Simulation summary

compound & space group & case & theory & remark & result \\
\hline
the gas-phase dissociative ionization e⁻ + Y(SMe)3 → Y(SMe)2⁺ + SMe + 2 e⁻ & - & - & ωB97M-V//ωB97X-D3(BJ) & not checked against measurements & thermochemical threshold at 0 K 9.59 eV \\
aluminium nitride & - & nitrogen vacancies, defects of charge +3, no scattering by free electrons or holes, mean over crystal directions & HSE06 (partly with r2SCAN force constants) + T-matrix and Boltzmann transport & the same calculation in r2SCAN missed its lab check on dopants that give free carriers; the defect's scattering is probably a little low; a lower structure may have been missed; this charge state may not be the stable one & 300 K lattice thermal conductivity at a defect density of 1E17 cm-3 339 W m⁻¹ K⁻¹; κ$_{lat}$(300 K) at a defect concentration of 1×10¹⁸ cm⁻³ 331 W m⁻¹ K⁻¹; k$_L$ (300 K, defect conc. 1e19 cm⁻³) 275 W m⁻¹ K⁻¹; lattice thermal conductivity κ$_L$ (300 K, 1e20 defects/cm³) 140 W m⁻¹ K⁻¹; k$_L$ (300 K, defect conc. 1e21 cm⁻³) 45.9 W m⁻¹ K⁻¹ \\
gaseous ZrI3 & - & name: zirconium triiodide & ωB97X-D3(BJ) & - & ω$_{harm}$ (mode 1 of 6, numbered by increasing wavenumber) 39 cm^-1; ω$_{harm}$ (mode 2 of 6, numbered by increasing wavenumber) 40 cm^-1; ω$_{harm}$ (mode 3 of 6, numbered by increasing wavenumber) 43 cm^-1; ω$_{harm}$ (mode 4 of 6, numbered by increasing wavenumber) 170 cm^-1; ω$_{harm}$ (mode 5 of 6, numbered by increasing wavenumber) 288 cm^-1; ω$_{harm}$ (mode 6 of 6, numbered by increasing wavenumber) 289 cm^-1 \\
pristine Cu(111) & - & MoO2Cl2 adsorbed on a full inhibitor layer of ethanol (bound by EtOH → C2H5O* + ½ H2; 4.7 per nm²), 1.48 nm² periodic slab model & optB88-vdW//r2SCAN+rVV10 & not checked against measurements; the inhibitors move aside, over an unknown barrier & adsorption energy for molecular (undissociated) adsorption, negative if favorable -1.58 eV \\
PdAl & No. 198 & interstitial chlorine atom (Cl$_\text{i}$) & LAK + defect scattering theory & not checked against measurements; a host atom left its site as it relaxed & residual resistivity increase per at.% of defects, dilute limit 56.5 μΩ cm per at.% \\
In-Ga-Zn oxide (amorphous, 4:1:1 metal atomic ratio) & - & O atom (bonded to 2 In, 1 Ga and 1 Zn; 2.66 Å from the defect) at an O vacancy (charge 0; the missing O was bonded to 2 In, 1 Ga and 1 Zn; nearest metals Ga at 1.3 Å, In at 2.0 Å, In at 2.4 Å, Zn at 2.5 Å and In at 3.5 Å) & r²SCAN & not checked against measurements; a learned potential made the glass; with the core hole its sign may differ & O 1s binding energy shift without final-state effects, relative to the O average in the defect-free film 0.36 eV; defect-induced initial-state shift in the O 1s binding energy of the same atom 0.17 eV \\
the reaction TiF4* + SiH3* → TiF3* + SiH3F* on Si-terminated C54-TiSi2(111) & - & - & r2SCAN+rVV10//rev-vdW-DF2 & this method puts whole depositions too far uphill & ΔE$_{rxn}$ (species adsorbed separately) -0.26 eV \\
amorphous InGaZnO$_4$ & - & O atom (of a hydroxyl; neighbours Ga at 1.86 Å (which has 5 O), In at 2.17 Å (6 O); H at 1.035 Å; 1.03 Å from the defect) at interstitial H (charge +1; as a hydroxyl; nearest metals Ga at 2.3 Å, Zn at 2.6 Å, In at 2.8 Å, In at 2.9 Å and In at 3.0 Å) & r²SCAN & not checked against measurements; a learned potential made the glass; includes a lasting rearrangement of the glass; without the cell's charged background, about 0.2 eV higher per unit of positive charge; with the core hole its sign may differ & O 1s binding energy shift without final-state effects, relative to the O average in the defect-free film 0.04 eV; defect-induced initial-state shift in the O 1s binding energy of the same atom 0.31 eV \\
gas-phase reaction GeH3(iPr) → GeH4 + propene & - & - & ωB97M(2)//PBE0-D3(BJ) & not checked against measurements & ΔrH(298 K) 100.1 kJ mol⁻¹ \\
bare Co(0001) surface & - & surface Co atom (bonded to 9 Co, and to 2 C of the adsorbate; 0.1 Å above the adsorbate-free surface's top heavy atom) beside intact adsorbed hexafluorobutadiene, adsorbed at an areal density of 1.19/nm² & RPBE ΔSCF on r2SCAN+rVV10 geometries & its lab check passed, but had no case like this; its calibration, in a metal, may not carry over; about the mean of a spin-split line & Fermi-referenced Co 2p3/2 XPS binding energy calibrated to a single measured peak 778.45 eV \\
In-Ga-Zn oxide (amorphous, 1:3:2 metal atomic ratio) & - & O atom (neighbours Ga at 1.82 Å (which has 3 O), Ga at 1.88 Å (5 O), Zn at 2.22 Å (5 O); 3.01 Å from the defect) at an O vacancy (charge +1; the missing O was bonded to 1 In and 2 Ga; nearest metals Ga at 1.8 Å, Ga at 1.9 Å, In at 2.7 Å, Zn at 3.4 Å and In at 3.5 Å) & HSE06 on r2SCAN geometries & not checked against measurements; a learned potential made the glass; this form is never the stable one in HSE06 & ¹⁷O isotropic hfcc -57.1 MHz; ¹⁷O hyperfine coupling A$_{xx}$ (smallest-magnitude principal value) -44.8 MHz; ¹⁷O hyperfine principal value (intermediate in magnitude) -45.5 MHz; largest-magnitude ¹⁷O A-tensor principal component -81.0 MHz \\
N-for-O substitution in amorphous In-Zn oxide with 1 In to every 2 Zn & - & at an O site originally bonded to Zn at 1.93 Å, Zn at 2.07 Å, Zn at 2.07 Å, Zn at 2.15 Å, Zn at 2.16 Å & HSE06 (relaxed in HSE06) & a learned potential made the glass; not checked against measurements, and a related check on crystals missed; the RPA puts such levels lower in energy; one site in one model & trap depth E$_c$ − E$_t$ (+/-) 0.71 eV \\
elementary step SiH$_2$F* + * → SiH$_2$* + F* on Ir(211) & - & - & harmonic transition-state theory on optB88-vdW//rev-vdW-DF2 & the same calculation in rev-vdW-DF2 missed its lab check on barriers; a pose with a barely broken bond is lower & log10 of the forward rate constant in s⁻¹ at 200 °C 3.4; log10 of the forward rate constant in s⁻¹ at 300 °C 5.0; log10 of the forward rate constant in s⁻¹ at 400 °C 6.1 \\
bare ($\bar{1}$11)-oriented monoclinic HfO$_2$ surface & - & ordered monolayer of the phosphonic acid C18H39O3P (R-PO(OH)2 → RPO3H* + H*, R = octadecyl, H* on a surface anion), surface density 4.58 molecules per nm², 2 in each cell & rev-vdW-DF2 & this kind of calculation missed its lab check; such changes were mostly too negative; a proton has passed between the heads, so the equation gives their average form & work function shift relative to the uncoated surface, from the vacuum potential step in the absence of band bending -1.30 eV \\
an isolated pair of neutral He and Si atoms & - & lowest electronic state found, classical scattering by the repulsive part of the potential, by centre-of-mass energy & scalar-relativistic LDA & not checked against measurements & cross section for momentum transfer at an energy of 100 eV 1.10 Å²; cross section for momentum transfer at an energy of 300 eV 0.481 Å²; cross section for momentum transfer at an energy of 1000 eV 0.144 Å²; cross section for momentum transfer at an energy of 3000 eV 0.0413 Å² \\
substitutional Nb on the Ta site at the 180° (11$\bar{2}$0) domain wall of LiTaO$_3$ (R3c) & - & Y-wall geometry, charge state 0, defect at (0.5, 0.5, 0.5) in the paraelectric parent's rhombohedral setting, one defect per 81 Å² of wall area & PBEsol on r2SCAN+rVV10 geometries & not checked against measurements & domain-wall step barrier through the defect, easier direction 0.124 eV; energy barrier for the domain wall to step through the defect in the harder direction 0.124 eV; E$_a$ for domain-wall motion past the defect (overall, easy direction) 0.149 eV; ΔE$_{barrier}$ for the DW to pass the defect, overall, harder direction 0.150 eV; pristine-wall migration barrier for the same area of wall 0.105 eV \\